CuAgHgSnSe2Te2 [C2], +1.6% biaxial strain in the (010) plane
functional: r2SCAN meta-GGA
D(E) averaged from about 0.2 eV below to about 0.2 eV above EF: 0.076 states/eV per atom
energy relative to the unstrained structure: 2.015 meV/atom
mean in-plane stress σ∥ (positive = tensile): 0.677 GPa

AlWO4 [Cmmm]
functional: r2SCAN meta-GGA
D(E) averaged from about 0.2 eV below to about 0.2 eV above EF: 0.155 states/eV per atom
total energy with respect to the C2/m structure: 47.84 meV/atom

Sc2Y2Si2N [I4/mmm]
functional: DFT-LDA
D(E) averaged from about 0.2 eV below to about 0.2 eV above EF: 0.765 states/eV per atom

Rh4CaP3 [P4/mmm]
functional: DFT (PBEsol)
D(E) averaged from about 0.2 eV below to about 0.2 eV above EF: 0.346 states/eV per atom
Voigt–Reuss–Hill shear modulus: 91.52 GPa
VRH-averaged elastic modulus E: 234.3 GPa
second-order elastic constant C11: 297.1 GPa
second-order elastic constant C12: 153.5 GPa
second-order elastic constant C13: 102.6 GPa

Ti2SiGe3 [C2]
functional: LDA (VWN)
D(E) averaged from about 0.2 eV below to about 0.2 eV above EF: 0.374 states/eV per atom

AlNi2Lu2 [Immm]
functional: HISS
D(E) averaged from about 0.2 eV below to about 0.2 eV above EF: 0.397 states/eV per atom

In4NP2As [R3m]
functional: r2SCAN meta-GGA
D(E) averaged from about 0.2 eV below to about 0.2 eV above EF: 0.064 states/eV per atom

MoAs2 [P63/mmc], cell parameters taken from CrAs2
functional: r2SCAN meta-GGA
D(E) averaged from about 0.2 eV below to about 0.2 eV above EF: 0.124 states/eV per atom

AgCs3Te [P63/m], [0001] axis strained uniaxially by -0.5%
functional: r2SCAN+rVV10
remark: doubtful
D(E) averaged from about 0.2 eV below to about 0.2 eV above EF: 0.343 states/eV per atom

CuNi2Mo [P4/mmm], cell parameters taken from MoPt2Cu
functional: DFT (PBEsol)
D(E) averaged from about 0.2 eV below to about 0.2 eV above EF: 0.800 states/eV per atom
Drude ħω_p (rms average over x, y and z): 4.865 eV
in-plane Drude plasma frequency: 5.006 eV
unscreened plasma frequency along c: 4.568 eV
orientation-averaged ρλ product: 9.948 10⁻¹⁶ Ω m²
in-plane ρλ product: 9.473 10⁻¹⁶ Ω m²

Pd2CuSn [I4/mmm], -4.5% biaxial strain in the (010) plane, other dimensions held
functional: TM
D(E) averaged from about 0.2 eV below to about 0.2 eV above EF: 0.355 states/eV per atom
average vF: 8.264 10⁵ m/s
energy relative to the unstrained structure: 86.70 meV/atom
mean in-plane stress σ∥ (positive = tensile): -22.39 GPa

ZnRh2Co [P4/mmm]
functional: SCAN+rVV10
D(E) averaged from about 0.2 eV below to about 0.2 eV above EF: 0.514 states/eV per atom
average vF: 4.545 10⁵ m/s
DOS spin polarization near EF: -31.41 %
maximum local spin moment: 2.327 μ_B

Mo2V3 [R-3m], [0001] axis strained uniaxially by -1.5%
functional: WC
D(E) averaged from about 0.2 eV below to about 0.2 eV above EF: 0.915 states/eV per atom

AlNiRuSc [F-43m]
functional: BLYP
D(E) averaged from about 0.2 eV below to about 0.2 eV above EF: 0.340 states/eV per atom
average vF: 3.404 10⁵ m/s

AgPtCd2 [P4/mmm]
functional: HSE06 hybrid DFT
D(E) averaged from about 0.2 eV below to about 0.2 eV above EF: 0.263 states/eV per atom

PtCo4Sc5 [P4/mmm]
functional: r2SCAN+rVV10
D(E) averaged from about 0.2 eV below to about 0.2 eV above EF: 0.375 states/eV per atom
DOS spin polarization near EF: 32.89 %
maximum local spin moment: 1.183 μ_B

WVGe4 [C2/m]
functional: r2SCAN+SOC
D(E) averaged from about 0.2 eV below to about 0.2 eV above EF: 0.360 states/eV per atom

GaPdNb6 [Pm-3]
functional: r2SCAN meta-GGA
D(E) averaged from about 0.2 eV below to about 0.2 eV above EF: 1.463 states/eV per atom

ZnNiLa2 [Fm-3m]
functional: BLYP
D(E) averaged from about 0.2 eV below to about 0.2 eV above EF: 0.931 states/eV per atom
average vF: 3.850 10⁵ m/s

ZnCuPdLa [R3m], under biaxial strain of -1.2% in the (11-20) plane
functional: DFT-LDA
D(E) averaged from about 0.2 eV below to about 0.2 eV above EF: 0.607 states/eV per atom
average vF: 4.871 10⁵ m/s

SnY2Se [R-3m]
functional: DFT-LDA
D(E) averaged from about 0.2 eV below to about 0.2 eV above EF: 0.397 states/eV per atom
average vF: 4.093 10⁵ m/s

SnMoTa3P3 [Amm2]
functional: WC
D(E) averaged from about 0.2 eV below to about 0.2 eV above EF: 0.458 states/eV per atom

Ni4N [Pm-3m], -1.6% biaxial strain in the (001) plane
functional: DFT-LDA
D(E) averaged from about 0.2 eV below to about 0.2 eV above EF: 1.590 states/eV per atom
DOS spin polarization near EF: -28.67 %
maximum local spin moment: 0.542 μ_B
energy relative to the unstrained structure: 8.197 meV/atom
mean in-plane stress σ∥ (positive = tensile): -8.626 GPa

ZrPtGa [P63/mmc]
functional: SOGGA
D(E) averaged from about 0.2 eV below to about 0.2 eV above EF: 0.536 states/eV per atom

Ti2Ta3CN4 [P-6m2], cell parameters taken from Ta3V2CN4
functional: SCAN
D(E) averaged from about 0.2 eV below to about 0.2 eV above EF: 0.307 states/eV per atom
DOS spin polarization near EF: 45.53 %
maximum local spin moment: 0.496 μ_B

Ta5Ru [P4/mmm]
functional: r2SCAN+SOC
D(E) averaged from about 0.2 eV below to about 0.2 eV above EF: 0.712 states/eV per atom

GaCuMn [P63/mmc], under biaxial strain of +2.4% in the (11-20) plane
functional: HSE06 hybrid DFT
D(E) averaged from about 0.2 eV below to about 0.2 eV above EF: 0.282 states/eV per atom
DOS spin polarization near EF: -15.64 %
maximum local spin moment: 4.357 μ_B
energy relative to the unstrained structure: 8.147 meV/atom
mean in-plane stress σ∥ (positive = tensile): 3.580 GPa

CuAgLaSr [F-43m], cell parameters taken from CaLaAgCu
functional: DFT (PBEsol)
D(E) averaged from about 0.2 eV below to about 0.2 eV above EF: 0.704 states/eV per atom
average vF: 4.300 10⁵ m/s
Drude ħω_p (rms average over x, y and z): 4.392 eV
orientation-averaged ρλ product: 13.36 10⁻¹⁶ Ω m²

CmNi2 [Fd-3m]
functional: TM
D(E) averaged from about 0.2 eV below to about 0.2 eV above EF: 0.460 states/eV per atom
maximum local spin moment: 6.622 μ_B

Ga5ZnNb2 [Cmmm]
functional: DFT (PBEsol)
D(E) averaged from about 0.2 eV below to about 0.2 eV above EF: 0.265 states/eV per atom
Voigt–Reuss–Hill shear modulus: 100.2 GPa
VRH-averaged elastic modulus E: 242.1 GPa
Poisson's ratio (Hill): 0.209
aggregate compressional wave velocity VP: 5.793 km s⁻¹
S-wave velocity of the polycrystalline material: 3.514 km s⁻¹

Ga2Pt2CaSr [P-3m1]
functional: AM05
D(E) averaged from about 0.2 eV below to about 0.2 eV above EF: 0.575 states/eV per atom

PtNb2V [P42/mmc]
functional: DFT (PBEsol)
D(E) averaged from about 0.2 eV below to about 0.2 eV above EF: 1.372 states/eV per atom
DOS spin polarization near EF: 8.35 %
maximum local spin moment: 0.204 μ_B